DFT results

Na<sub>5</sub>MnZr<sub>2</sub>F<sub>15</sub> in Cmcm, #63; r2SCAN+U; m*<sub>DOS</sub> (electrons): 7.1 m_e; conduction band effective density of states N<sub>c</sub> at 300 K: 4.7e+20 per cm³; E(next same-spin CB) − E(lowest CB): 0.00 eV; hole eff. mass: 21 m_e; density-of-states mass m<sub>d</sub>* for holes: 13 m_e; 300 K effective density of valence-band states N<sub>V</sub>: 1.2e+21 per cm³
NaNpCl<sub>5</sub> in C2/c, #15; r2SCAN+rVV10; magnetic moment at the Np site: 2.84 Bohr magnetons
PbPdO2 in Imma; DFT (r2SCAN); O 2p PDOS per atom integrated over occupied states: 4.9; E<sub>F</sub>-referenced center of mass of the occupied O 2p partial DOS: -4.65 eV
KCeAgSe<sub>3</sub> in P2<sub>1</sub>/m, #11; r2SCAN+rVV10; mean Bader charge on potassium atoms: 0.82 e; mean Bader charge on silver atoms: 0.20 e; mean Bader charge on cerium atoms: 1.83 e; mean Bader charge on selenium atoms: -0.95 e